Simulation summary

r2SCAN gives B on Ga's site next to Mg on Ga's site in zinc-blende GaAs (F-43m) (charge -1, Cs symmetry, local vibrational mode: the 5th highest of 6) a KE(defect Mg)/KE(mode) of 0.75, a fractional contribution to the kinetic energy of the mode from one arsenic atom located 2.55 Å from the defect magnesium of 0.12, a fractional contribution to the kinetic energy of the mode from one arsenic atom located 2.14 Å from the defect boron of 0.10 and a tilt of the defect Mg atom's oscillation direction away from ⟨110⟩ of 8 degrees. r2SCAN gives the C_As–C_As center in CuAu-I ordered GaInAs₂ (P-4m2) (In and Ga in alternate (001) planes (the real alloy is mostly random), charge +2, C1 symmetry, local vibrational mode: the highest of 4 found about its light atoms, mainly a stretch of C-C) a fraction of the mode's kinetic energy on the other of the two defect C atoms of 0.52, a KE(C)/KE(mode) for one of the defect's two C atoms of 0.48 and a tilt of the oscillation direction away from the c-axis for the other C atom of the defect complex of 78 degrees.